Simulation summary

According to r2SCAN+rVV10, a Ti atom (in Cl2HOTi; bonded to O and 2 Cl, and to 2 O of the surface) of the adsorbed product of the step O-TiCl3* + H2O → O-TiCl2(OH)* + HCl (earlier: TiCl4 binds at O-H and loses Cl as HCl) on amorphous InGaZnO₄ surface with OH at an areal density of 6.9 nm⁻² (coverage = 0.86/nm2) (remark: one small patch, and a learned potential made the glass; the surface is metastable, as it has a lower form; the product may have lower forms) has a d(Ti–O) of 2.00 Å, a minimum Ti–Cl bond length of 2.25 Å, a largest bond length d(Ti–Cl) of 2.31 Å, a shortest Ti–O bond length to the surface of 1.73 Å, a maximum Ti–O bond distance to the substrate of 2.01 Å and a height along the surface normal, measured from the adsorbate-free slab's topmost heavy atom of 0.3 Å.